Calculated properties

With r²SCAN, we obtain for a-Mg0.7Ti0.3O1.3 on top of GaN (remark: a learned potential made the glass) a dielectric layer mass density of 3.207 g/cm^3 and an optical dielectric constant of the insulator of 3.449.
With r²SCAN+rVV10 with HSE06 band edges, we obtain for LaOCl (001)/Sr2PdO3 (001) a VBO (LaOCl − Sr2PdO3) of -3.64 eV and a CBO (LaOCl − Sr2PdO3) of -0.07 eV.